Formula  Symmetry  Theory  Remark  Result
Zr$_2$TiVC$_4$  No. 47  SevenNet-l3i5 (machine-learned potential)  without LO-TO splitting  highest-frequency Γ mode without LO–TO splitting 718 cm^-1
HfNbN$_2$  No. 74  DFT-PBE  -  near-Fermi-level density of states (DOS, window half-width ≈ 0.4 eV) 0.371 states/eV per atom